According to r2SCAN+rVV10, anatase TiO2 with 1 Er for Ti and 1 interstitial H in 8 formula units (lowest arrangement found, stress-free, space group Cm) (remark: not checked against measurements) has a shortest lattice constant of 3.774 Å, a middle lattice constant of 3.815 Å, a longest lattice constant of 9.994 Å, a volume per formula unit of 35.97 Å³ and a largest displacement from an ideal site of 0.75 Å. At the r2SCAN+rVV10 level, anatase-type TiO₂ with Ti-site co-doping by 4 Ga and 4 Ta per 8 formula units (energetically most favorable arrangement found, stress-free cell (P2/c)) (remark: not checked against measurements) shows a shortest lattice constant of 3.817 Å, a middle lattice constant of 3.817 Å, a longest lattice constant of 9.912 Å, a volume per formula unit of 36.10 Å³ and a largest displacement from an ideal site of 0.06 Å. According to r2SCAN+rVV10, brookite-phase TiO₂ with 1 of the Ti sites in 8 formula units occupied by Sn (cell and ions fully relaxed at 0 GPa, P1) (remark: not checked against measurements; the brookite cell's phonons weren't tested) has a shortest lattice constant of 5.172 Å, a middle lattice constant of 5.476 Å, a longest lattice constant of 9.235 Å, a volume per formula unit of 32.69 Å³ and a largest displacement from an ideal site of 0.11 Å. According to r2SCAN+rVV10, α-PbO2-type TiO2 with 1 Zn for Ti and 1 O vacancy in 8 formula units (lowest arrangement found, stress-free, space group P1) (remark: not checked against measurements; the α-PbO2-type cell's phonons weren't tested) has a shortest lattice constant of 4.574 Å, a middle lattice constant of 4.997 Å, a longest lattice constant of 5.489 Å, a volume per formula unit of 31.32 Å³ and a largest displacement from an ideal site of 0.43 Å. At the r2SCAN+rVV10 level, anatase-type TiO₂ with Ti-site co-doping by 1 Gd and 1 Ta per 8 formula units (relaxed to zero stress, lowest-energy configuration sampled, SG P1) (remark: not checked against measurements) shows a shortest lattice constant of 3.780 Å, a middle lattice constant of 3.841 Å, a longest lattice constant of 10.180 Å, a volume per formula unit of 36.95 Å³ and a largest displacement from an ideal site of 0.61 Å. At the r2SCAN+rVV10 level, anatase TiO₂ co-doped with 1 Ta on Ti and 1 N on O sites per 8 formula units (stress-free Cm structure, most stable atomic arrangement found) (remark: not checked against measurements) shows a shortest lattice constant of 3.779 Å, a middle lattice constant of 3.815 Å, a longest lattice constant of 9.612 Å, a volume per formula unit of 34.64 Å³ and a largest displacement from an ideal site of 0.08 Å. According to r2SCAN+rVV10, the α-PbO₂-type polymorph of TiO₂ with 1 B-for-Ti and 1 F-for-O substitutions in 8 f.u. (relaxed to zero stress, lowest-energy configuration sampled, SG P1) (remark: not checked against measurements; the α-PbO2-type cell's phonons weren't tested) has a shortest lattice constant of 4.581 Å, a middle lattice constant of 4.860 Å, a longest lattice constant of 5.490 Å, a volume per formula unit of 30.55 Å³ and a largest displacement from an ideal site of 1.12 Å. At the r2SCAN+rVV10 level, AgNbO₃ ilmenite (fully optimized at 0 GPa, R3̄ space group) (remark: not checked against measurements; the ilmenite-type cell's phonons weren't tested) shows a shortest lattice constant of 5.349 Å, a middle lattice constant of 5.349 Å, a longest lattice constant of 16.084 Å, a volume per formula unit of 66.43 Å³ and a largest displacement from an ideal site of 0.09 Å.